DFT results

Na2SiSeO6 (R3, rhombohedral) / M11-L (remark: doubtful) / directional harmonic mean hole mass ⟨1/m_h*⟩⁻¹ 8.940 m_e
Zn3BeTeS3 (Cm, monoclinic) / BLYP / directional harmonic mean hole mass ⟨1/m_h*⟩⁻¹ 0.374 m_e
GaIn4As2P3 (R3m, rhombohedral) / TASK / directional harmonic mean hole mass ⟨1/m_h*⟩⁻¹ 0.194 m_e
ScCuBe2Te4 (I-42m, tetragonal) / DFT (PBEsol) / directional harmonic mean hole mass ⟨1/m_h*⟩⁻¹ 0.667 m_e / G_H 16.32 GPa / modulus of elasticity (Hill average) 44.49 GPa / C11 66.10 GPa / C12 41.54 GPa
CuLaO2 (Pmma, orthorhombic) / DFT (r2SCAN) / directional harmonic mean hole mass ⟨1/m_h*⟩⁻¹ 1.099 m_e
SnCd3Te4 (I-42m, tetragonal) / mBEEF / directional harmonic mean hole mass ⟨1/m_h*⟩⁻¹ 0.669 m_e
Zr2SrBaO6 (Imm2, orthorhombic) / MS2 (remark: doubtful) / directional harmonic mean hole mass ⟨1/m_h*⟩⁻¹ 2.344 m_e
InAgGeS4 (I-4, tetragonal) / PBEsol+D3 / directional harmonic mean hole mass ⟨1/m_h*⟩⁻¹ 0.422 m_e
Y2Se3 (C2/m, monoclinic) / DFT (r2SCAN) / directional harmonic mean hole mass ⟨1/m_h*⟩⁻¹ 0.550 m_e
HgCdC4N4Se2S2 (C2, monoclinic) / EV93 (remark: doubtful) / directional harmonic mean hole mass ⟨1/m_h*⟩⁻¹ 2.684 m_e
SnPb2MgS4 (C2/m, monoclinic) / DFT-LDA (remark: doubtful: the gap is so narrow that the bands may be inverted) / directional harmonic mean hole mass ⟨1/m_h*⟩⁻¹ 0.220 m_e
CuRbS (I4/mmm, tetragonal) / DFT (PBEsol) / directional harmonic mean hole mass ⟨1/m_h*⟩⁻¹ 1.401 m_e / C11 20.96 GPa / C12 15.63 GPa / C13 5.22 GPa / C33 45.86 GPa